A sheet of MgSn3O4 (C2/m) (1 layer) was studied in r2SCAN+D3(BJ), where its E_vac − E_VBM equals 5.3 eV.
Within r²SCAN, Pb6SSe3Te2 (C2/m) is found to have a formation energy of -0.6 eV atom⁻¹.
Within r2SCAN+D4, the Zn_Ga defect (site 1 of 4) in Ga4Al4NP7 (P1) (1/8 substitution) is found to have a substitution energy of 1.1 eV.
The Vac_Nb (q = 0) defect in Nb3C2 (R-3c) (40-atom host supercell, C-rich regime) was studied in r²SCAN, where its E_f equals 3.5 eV.
La6IrSn2 (P-62m) was studied in PBEsol, where its frequency of the lowest Γ-point optical mode (negative values denote imaginary frequencies) equals 31.24 cm-1.
The Tl_Al defect in Y4RhAl (F-43m) (1/4 substitution) was studied in PBEsol, where its density of electronic states g(E) within roughly 0.4 eV on either side of the Fermi level equals 0.843 states/eV per atom.
Within r²SCAN, FrCuCl3 (C2/c) is found to have an a of 7.423 Å, a length of lattice vector b of 12.54 Å and a c lattice constant of 6.185 Å.
Within rVV10, a neutral S interstitial in Hf2ZrNbS8 (Pm) (24-atom cell, from the pure elements) is found to have an E_f of 1.1 eV.
Within HSE06, the Vac_Ti (q = 0) defect in Ti2MoAu (Fm-3m) (cell size N_atoms = 32) is found to have a density of electronic states g(E) within roughly 0.4 eV on either side of the Fermi level of 0.596 states/eV per atom.
CaMgCu4Si2Se6Te2 (Cm) was studied in PET-OMat-S (machine-learned potential), where its G_VRH equals 17.87 GPa, its Young's modulus E in the Hill approximation equals 47.41 GPa, its maximum phonon frequency at Γ (simulation cell) equals 392.9 cm-1, its energy of mixing ΔE_mix (reference states: MgCu2SiSe3Te and CaCu2SiSe3Te, both in space group Cm) equals 10.67 meV atom⁻¹, its νH equals 0.327 and its longitudinal wave speed cL in a polycrystal equals 3.839 km s⁻¹.
The (110) facet of MgSc3Fe2 (P4/mmm) (4.4 Å thick film) was studied in HSE06, where its work function φ equals 2.9 eV.
CsRb2MgBr5 (Immm) was studied in PBEsol, where its frequency of the lowest Γ-point optical mode (negative values denote imaginary frequencies) equals 35.69 cm-1.
Ca3LaY3Te8 (R-3m) was studied in HSEsol, where its density of electronic states g(E) within roughly 0.4 eV on either side of the Fermi level equals 0.277 states/eV per atom.
Within r²SCAN, the Re_Si defect (site 2 of 2) in Pd2Si (P31m) (1/9 substitution) is found to have a density of electronic states g(E) within roughly 0.4 eV on either side of the Fermi level of 0.311 states/eV per atom.
The (100) facet of RbKCaH4 (I4mm) (6.6 Å thick film) was studied in HSE06, where its CBM depth below vacuum equals 0.7 eV.
Within r²SCAN, the (001) facet of CoPdNi (C2/m) (10.1 Å thick film) is found to have a specific surface energy of 1.9 J/m2.
Within PBEsol, the (10-10) facet of CaAg4ZnGa2 (R-3m) (6.4 Å thick film) is found to have a specific surface energy of 0.9 J/m2.
Within AM05, C11b Ti2Pd is found to have a density of electronic states g(E) within roughly 0.4 eV on either side of the Fermi level of 0.796 states/eV per atom.
Ta5Mn4Rh (P4/mmm) was studied in r2SCAN+rVV10 (remark: doubtful: it includes the strain energy of another functional's geometry), where its formation energy equals -0.2 eV atom⁻¹.
The Ge_Ga defect in In3GaAs4 (P3m1) (1/4 substitution) was studied in HSE06, where its calculated HOMO-LUMO gap equals 0.000 eV.
HfTi4Te10 (P-3m1) was studied in optB88-vdW, where its density of electronic states g(E) within roughly 0.4 eV on either side of the Fermi level equals 0.504 states/eV per atom.
Within PBEsol, a neutral Cl vacancy in RbCdInCl6 (P312) (27-atom cell, from the pure elements) is found to have an E_f of 2.9 eV.
ilmenite CdSnO3 (R-3) was studied in r²SCAN, where its bulk modulus equals 153 GPa. Experimentally, CdSnO3 (phase not stated) has a bulk modulus of 185 GPa.
Within r²SCAN, the Vac_Zr (q = 0) defect in Hf2ZrAl (P4/mmm) (cell size N_atoms = 32) is found to have a mean radial displacement of the defect's first coordination shell (positive outward) of -0.029 Å and a greatest distance moved by any host atom of 0.070 Å.
Within EAM (force field), WMo3 (Fm-3m) is found to have a mean atomic volume of 16 Å^3/atom.
The (100) facet of VRuNiGa (I-4m2) (7.6 Å thick film) was studied in HSE06, where its calculated energy band gap equals 0.0 eV.
Co4GaSe8 (F-43m) was studied in r²SCAN, where its density of electronic states g(E) within roughly 0.4 eV on either side of the Fermi level equals 0.547 states/eV per atom.
Within HSE06, the (110) facet of Sc4WRu5 (P4/mmm) (6.6 Å thick film) (remark: doubtful) is found to have a density of electronic states g(E) within roughly 0.2 eV on either side of the Fermi level of 0.635 states/eV per atom.
Within r2SCAN+rVV10, Sc2Pt3Al (R-3m) is found to have a density of electronic states g(E) within roughly 0.4 eV on either side of the Fermi level of 0.491 states/eV per atom.
The Nb_Zr defect (8-fold site) in Zr5Ge4 (P63/mcm) (1/20 substitution) was studied in r2SCAN+SOC, where its substitution energy equals 0.4 eV.
Sc6As2Se3S (C2) was studied in r²SCAN, where its average distance between Se and its 6 nearest neighbours equals 2.762 Å and its average distance between S and its 6 nearest neighbours equals 2.639 Å.
Within LDA, the Bi_Ta defect (site 3 of 3) in Ta3Nb4N7 (P3m1) (Bi doping level: 16.7%) is found to have a calculated HOMO-LUMO gap of 0.000 eV.